formula & symmetry & functional & result \\
\hline
KGeVTe3 & #11 & r2SCAN+rVV10 & average K Bader charge 0.80 e; average Ge Bader charge 0.27 e; average V Bader charge 1.18 e; average Te Bader charge -0.75 e \\
Ba2Pd3PtAs4 & P-4m2 & r²SCAN & average Ba Bader charge 1.30 e; average Pd Bader charge -0.32 e; average Pt Bader charge -0.59 e; average As Bader charge -0.27 e \\
GeIrSe4 & #12 & r2SCAN+rVV10 & average Ge Bader charge 0.94 e; average Ir Bader charge 0.29 e; average Se Bader charge -0.31 e \\
CsLa2CuSeS3 & #63 & r2SCAN+rVV10 & average Cs Bader charge 0.78 e; average La Bader charge 1.88 e; average Cu Bader charge 0.41 e; average Se Bader charge -1.09 e; average S Bader charge -1.29 e \\
Sr2Ca2Ga3 & #12 & r²SCAN & average Sr Bader charge 1.19 e; average Ca Bader charge 1.27 e; average Ga Bader charge -1.64 e \\
MgIrAl2 & #63 & r²SCAN & average Mg Bader charge 1.60 e; average Ir Bader charge -4.45 e; average Al Bader charge 1.43 e \\
YMg2Ag4Zn & #166 & r²SCAN & average Y Bader charge 1.70 e; average Mg Bader charge 1.50 e; average Ag Bader charge -1.21 e; average Zn Bader charge 0.13 e \\
BaCaLa2Se4 & P2/m & r2SCAN+rVV10 & average Ba Bader charge 1.28 e; average Ca Bader charge 1.47 e; average La Bader charge 1.62 e; average Se Bader charge -1.50 e \\